DFT results

Crystal & Space group & Case & Method & Remark & Mass-weighted displacement ΔQ between the charge states (+1/0) [amu^½ Å] & Largest displacement of an atom between the charge states (+1/0) [Å] \\
\hline
monoclinic HfO$_2$ & P2$_1$/c & defect pair of a Ba dopant on a Hf site and interstitial H (Ba$_{Hf}$–H$_{i}$), net spin moment: 0 μB for charge +1, 1 μB for charge 0 & HISS & one charge is never the lowest (negative U) & 4.67 & 0.45 \\